Calculated properties

- In4TeSeS2 [Cm], sheet, 1 layer: r2SCAN+D3(BJ) (remark: doubtful) EA 4.04 eV
- WSSe [Cm], sheet, 2 layers: HSE06@PBE EA 3.33 eV